{"formula": "4H-SiC", "case": "Ti replacing Si adjacent to a C interstitial, minimum-energy configuration at every charge state", "xc": "DD-r2SCAN", "remark": "not checked against measurements", "relaxation volume (charge 0) [Å³]": 15.4, "slope of the formation energy with tensile biaxial strain in the (001) plane (charge 0) [meV/%]": -558, "slope of the formation energy with tensile strain under uniaxial stress along [100] (charge 0, minimum over orientations) [meV/%]": -272, "slope of the formation energy with tensile strain under uniaxial stress along [100] (charge 0, maximum over orientations) [meV/%]": -124}
{"formula": "cubic ZnSe", "case": "Fe replacing Zn, minimum-energy configuration at every charge state", "xc": "DD-r2SCAN", "remark": "not checked against measurements", "relaxation volume (charge +1, Fermi level at the valence band top) [Å³]": 4.0, "relaxation volume (charge +1, Fermi level at the conduction band bottom) [Å³]": 15.2, "slope of the formation energy with tensile biaxial strain in the (001) plane (charge +1, Fermi level at the valence band top) [meV/%]": -14, "slope of the formation energy with tensile strain under uniaxial stress along [110] (charge +1, Fermi level at the valence band top) [meV/%]": -7}
{"formula": "zincblende InP", "sg": "F-43m, no. 216", "case": "Cr replacing In, minimum-energy configuration at every charge state", "xc": "DD-r2SCAN", "relaxation volume (charge -1, Fermi level at the valence band top) [Å³]": -8.0, "relaxation volume (charge -1, Fermi level at the conduction band bottom) [Å³]": -22.1, "slope of the formation energy with tensile biaxial strain in the (001) plane (charge -1, Fermi level at the valence band top, minimum over orientations) [meV/%]": -26, "slope of the formation energy with tensile biaxial strain in the (001) plane (charge -1, Fermi level at the valence band top, maximum over orientations) [meV/%]": 62, "slope of the formation energy with tensile strain under uniaxial stress along [110] (charge -1, Fermi level at the valence band top, minimum over orientations) [meV/%]": -13, "slope of the formation energy with tensile strain under uniaxial stress along [110] (charge -1, Fermi level at the valence band top, maximum over orientations) [meV/%]": 31}
{"formula": "Ru2Al3", "sg": "I4/mmm, no. 139", "case": "P bound to the Ru vacancy, P with 4 Ru and 5 Al neighbors, one Al leaving its site to form the antisite Al_Ru", "xc": "r2SCAN meta-GGA", "remark": "rough, from a coarse k-mesh", "relaxation volume [Å³]": 1.6}
{"formula": "theta-Al2O3", "case": "Mg replacing Al adjacent to Mg replacing Al, minimum-energy configuration at every charge state", "xc": "HSE06 hybrid DFT", "remark": "the pair may not be bound; not checked against measurements", "relaxation volume (charge -1, Fermi level at the valence band top) [Å³]": 11.8, "relaxation volume (charge -1, Fermi level at the conduction band bottom) [Å³]": 4.5}
{"formula": "monoclinic HfO2", "sg": "P21/c", "case": "S on O's site next to interstitial Cu, in its lowest form at each charge", "xc": "HSE06 hybrid DFT", "remark": "not checked against measurements", "relaxation volume (charge -1, Fermi level at the valence band top) [Å³]": 20.3, "relaxation volume (charge -1, Fermi level at the conduction band bottom) [Å³]": 20.2, "slope of the formation energy with tensile biaxial strain in the (001) plane (charge -1, Fermi level at the valence band top) [meV/%]": -285, "slope of the formation energy with tensile strain under uniaxial stress along [100] (charge -1, Fermi level at the valence band top) [meV/%]": -204}
{"formula": "ordered Hf0.5Zr0.5O2", "sg": "Pc, no. 7", "case": "Ta replacing Hf adjacent to a Zr vacancy defect, chemically ordered alloy, most stable configuration at every charge state", "xc": "DD-r2SCAN", "remark": "not checked against measurements", "relaxation volume (charge -1, Fermi level at the valence band top) [Å³]": 1.0, "relaxation volume (charge -1, Fermi level at the conduction band bottom) [Å³]": -1.2, "slope of the formation energy with tensile biaxial strain in the (001) plane (charge -1, Fermi level at the valence band top) [meV/%]": 117, "slope of the formation energy with tensile strain under uniaxial stress along [100] (charge -1, Fermi level at the valence band top) [meV/%]": 87}
{"formula": "wurtzite GaN", "case": "Mn replacing Ga adjacent to S replacing N, minimum-energy configuration at every charge state", "xc": "DD-r2SCAN", "remark": "not checked against measurements", "relaxation volume (charge +1, Fermi level at the valence band top) [Å³]": 13.5, "relaxation volume (charge +1, Fermi level at the conduction band bottom) [Å³]": 19.6, "slope of the formation energy with tensile biaxial strain in the (001) plane (charge +1, Fermi level at the valence band top) [meV/%]": -305, "slope of the formation energy with tensile strain under uniaxial stress along [100] (charge +1, Fermi level at the valence band top, minimum over orientations) [meV/%]": -153, "slope of the formation energy with tensile strain under uniaxial stress along [100] (charge +1, Fermi level at the valence band top, maximum over orientations) [meV/%]": -77}